Simulation summary

compound	space group	case	functional	remark	formation energy [eV per atom]	measured
GaTaTe4	P2/m	-	PET-OMat-S (machine-learned potential)	doubtful: it includes the strain energy of another functional's geometry	-0.2	-
Mg3Zn2O5	C2/m	-	SevenNet-l3i5 (machine-learned potential)	-	-2.1	-
TaNb3P4	C2	-	DFT-PBEsol	doubtful: it includes the strain energy of another functional's geometry	-1.1	-
lithium metagermanate (Li2GeO3)	Cmc2_1	-	DFT-PBE	-	-1.9	-
β-BaZn2P2	-	-	PET-OMat-S (machine-learned potential)	-	-0.7	-
WReS4	Cm	atomically thin sheet, 1 ML	PBE+D3(BJ)	-	-0.6	-
HfTeS2	P2_1/m	atomically thin sheet, 1 ML	vdW-DF-cx	doubtful: it includes the strain energy of another functional's geometry	-1.1	-
Al2PAs	Pmc2_1	-	vdW-DF	-	-0.7	-
GaAl	R-3m	-	PBE+D3	doubtful: it includes the strain energy of another functional's geometry	0.0	-
InGa3Se4	P2_1/m	-	r²SCAN+D4	-	-0.7	-
3C-silicon carbide	F-43m	-	optB88-vdW	-	-0.3	formation enthalpy -64 kJ/mol (3C)
Co3ZnSi5	P3m1	-	SevenNet-0 (machine-learned potential)	-	-0.4	-
Ta2SeS3	P3m1	-	PBE+D3(BJ)	-	-1.1	-
L12 CuNi3	-	-	DFT-PBE	doubtful: it includes the strain energy of another functional's geometry	0.1	-
Ta3NbS8	-	atomically thin sheet	DFT-PBEsol	-	-1.1	-
Cr5NbC6	Pmmm	-	DFT (LDA)	doubtful: it includes the strain energy of another functional's geometry	0.0	-
Ti2NbVSi8	C222	-	DFT-PBE	doubtful: it includes the strain energy of another functional's geometry	-0.5	-
Li2CdSiGe2	R3m	-	DFT-PBE	-	-0.1	-
LaPt5	P6/mmm	-	DFT-PBEsol	-	-0.7	-
YScAlN3	Pmmm	-	DFT (LDA)	doubtful: it includes the strain energy of another functional's geometry	-1.8	-
GeSiN2O	P2_1	-	RPBE	doubtful: it includes the strain energy of another functional's geometry	-0.9	-
Cu3TaSe3S	R3m	-	DFT (LDA)	doubtful: it includes the strain energy of another functional's geometry	-0.4	-
TiMoN2	P-3m1	-	DFT-PBE	doubtful: it includes the strain energy of another functional's geometry	-1.0	-
ScInN2	C2/m	-	r²SCAN+D3(BJ)	-	-1.1	-